DFT results

Compound, Symmetry, Functional, Result
MnCoNi2, "P4/mmm, #123", r2SCAN meta-GGA, minimum cobalt–nickel bond distance d_min 2.51 Å; minimum manganese–nickel bond distance d_min 2.51 Å
La3Pt4, "R-3, #148", r2SCAN meta-GGA, NN Pt–Pt separation 2.91 Å; minimum lanthanum–platinum bond distance d_min 2.93 Å
HfZr3Al8, P3m1, r2SCAN meta-GGA, NN Al–Al separation 2.57 Å; minimum hafnium–aluminum bond distance d_min 3.09 Å; minimum zirconium–aluminum bond distance d_min 3.09 Å
NaHgAs, Fddd, r2SCAN+rVV10, minimum mercury–arsenic bond distance d_min 2.51 Å; minimum sodium–arsenic bond distance d_min 2.92 Å
Li4Mn3Fe3Sb2O16, P1, r2SCAN+U, minimum lithium–oxygen bond distance d_min 1.81 Å; minimum manganese–oxygen bond distance d_min 1.88 Å; minimum iron–oxygen bond distance d_min 1.97 Å; minimum antimony–oxygen bond distance d_min 1.97 Å
BaThAs2, "R-3m, #166", r2SCAN+rVV10, minimum thorium–arsenic bond distance d_min 3.01 Å; minimum barium–arsenic bond distance d_min 3.33 Å
TiW, "Cmmm, #65", r2SCAN meta-GGA, minimum titanium–tungsten bond distance d_min 2.74 Å
Rh2NbGe, "I4/mmm, #139", r2SCAN meta-GGA, minimum rhodium–germanium bond distance d_min 2.75 Å; minimum rhodium–niobium bond distance d_min 2.75 Å